DFT results

When the reaction SnBr* + 3 F* → Sn vacancy + SnF3Br(g) at a top Sn atom (originally bonded to 6 F) on SnF$_{4}$ (001) surface (1.65 nm² slab cell) is calculated with r2SCAN+rVV10 (remark: not checked against measurements), the E$_{des}$ of the etch product is 4.43 eV.

We ran rev-vdW-DF2//r2SCAN+rVV10 on the reaction CaI* + F* → Ca vacancy + CaFI(g) at a top Ca atom (originally bonded to 7 F) on CaF$_{2}$ (111) surface (1.52 nm² slab cell) (remark: not checked against measurements) and found that its E$_{des}$ of the etch product is 5.75 eV.

We ran r2SCAN+rVV10 on the reaction Zr(tfac)4* + 4 H* (on O) → Zr vacancy holding 4 H + Zr(tfac)4(g) (tfac = trifluoroacetylacetonate) at a top Zr atom (originally bonded to 6 O) on bare monoclinic ZrO2(-111) (1.33 nm² cell) (remark: not checked against measurements; a state may be metastable; crowded by its periodic images) and found that its E$_{des}$ of the etch product is 4.32 eV.

We ran rev-vdW-DF2//r2SCAN+rVV10 on the reaction Sn(DME)* + 4 F* → Sn vacancy + SnF4(DME)(g) (DME = 1,2-dimethoxyethane) at a top Sn atom (originally bonded to 5 O and 1 F) on fluorinated (110) face of rutile-phase SnO$_{2}$ carrying 9.3 fluorine atoms per square nanometer (1.29 nm² slab cell) (remark: not checked against measurements; a state may be metastable; sensitive to the slab's thickness) and found that its E$_{des}$ of the etch product is 2.58 eV.

When the reaction YCl3(NH3)* + 3 H* (on O) → Y vacancy holding 3 H + YCl3(NH3)(g) at a top Y atom (originally bonded to 5 O) on clean (111) surface of bixbyite Y$_{2}$O$_{3}$ (1.94 nm² slab cell) is calculated with r2SCAN+rVV10 (remark: not checked against measurements; a state may be metastable), the E$_{des}$ of the etch product is 6.62 eV.

When the reaction Ni(py)2* + 2 F* → Ni vacancy + NiF2(py)2(g) (py = pyridine) at a top Ni atom (originally bonded to 5 F) on NiF$_{2}$ (110) surface (1.20 nm² slab cell) is calculated with r2SCAN+rVV10 (remark: not checked against measurements; a state may be metastable; a structure isn't fully relaxed; another spin state is close in energy), the E$_{des}$ of the etch product is 5.14 eV.

When the reaction AlCl3(CH3CN)2* + 3 H* (on O) → Al vacancy holding 3 H + AlCl3(CH3CN)2(g) at a top Al atom (originally bonded to 3 O) on bare α-Al2O3(0001) (1.37 nm² cell) is calculated with r2SCAN+rVV10 (remark: not checked against measurements; a state may be metastable; crowded by its periodic images), the E$_{des}$ of the etch product is 3.17 eV.

When the reaction ZrBr3* + F* → Zr vacancy + ZrFBr3(g) at a top Zr atom (originally bonded to 6 F) on amorphous form of ZrF$_{4}$ (1.39 nm² slab cell) is calculated with ωB97M-V//r2SCAN+rVV10 (remark: not checked against measurements; a state may be metastable; one site of one small amorphous model), the E$_{des}$ of the etch product is 1.78 eV.